trigonal boria-type B$_{2}$O$_{3}$ (01−11) with a Mo (110) overlayer; r2SCAN+rVV10; film–substrate separation: 1.98 angstrom
SiO$_{2}$ (100) (I-42d)/tetragonal CdSnAs$_{2}$ (110) heterojunction; r2SCAN+rVV10 with HSE06 band edges; valence band offset of SiO$_{2}$ with respect to CdSnAs$_{2}$: -3.85 eV; conduction band offset of SiO$_{2}$ with respect to CdSnAs$_{2}$: 3.79 eV
film of amorphous Si$_{x}$Ti$_{1-x}$O$_{2}$ (x = 0.8) on Ge; dielectric-dependent PBE0 (remark: a learned potential made the glass; this method failed its lab check); computed band-gap energy of the gate insulator: 7.758 eV
tetragonal CuAlSe$_{2}$ (110)/cubic ZnS (110) heterojunction; r2SCAN+rVV10 (remark: this method missed its lab check); conduction band offset of CuAlSe$_{2}$ with respect to ZnS: 0.13 eV
rhombohedral Sb$_{2}$TeSe$_{2}$ (0001)/tetragonal SrO$_{2}$ (001) heterojunction; r2SCAN+rVV10 with HSE06 band edges; valence band offset of Sb$_{2}$TeSe$_{2}$ with respect to SrO$_{2}$: 1.09 eV; conduction band offset of Sb$_{2}$TeSe$_{2}$ with respect to SrO$_{2}$: -3.11 eV
In$_{x}$Al$_{1-x}$P (x = 0.8125)/In$_{x}$Ga$_{1-x}$P (x = 0.9375), strained to In$_{0.8125}$Al$_{0.1875}$P (001); HSE06 with spin–orbit coupling; conduction band offset of In$_{0.9375}$Ga$_{0.0625}$P with respect to In$_{0.8125}$Al$_{0.1875}$P: -0.252 eV; valence band offset of In$_{0.8125}$Al$_{0.1875}$P with respect to In$_{0.9375}$Ga$_{0.0625}$P: -0.144 eV; computed E$_{g}$(In$_{0.8125}$Al$_{0.1875}$P): 1.822 eV; computed E$_{g}$(In$_{0.9375}$Ga$_{0.0625}$P): 1.426 eV
C (111) (diamond type) with a Sr (111) overlayer; r2SCAN+rVV10; film–substrate separation: 2.22 angstrom
tetragonal Bi$_{2}$O$_{2}$Se (103)/cubic GaAs (110) heterojunction; r2SCAN+rVV10 with HSE06 band edges; valence band offset of Bi$_{2}$O$_{2}$Se with respect to GaAs: -0.89 eV